tetragonal NaBH₄ [P4₂/nmc], H monovacancy by r²SCAN with HSE06 band edges => luminescence band width at 300 K for capture of a hole by the defect with charge 0 0.89 eV